Calculated properties

Q: What does LDA+U give for K1 Li1 Na1 Ni1 O2 [#119] (remark: doubtful: it includes the strain energy of another functional's geometry)?
A: The ΔE_mix vs. I4/mmm KNa2NiO2 and I4/mmm KLi2NiO2 is 40.26 meV/atom.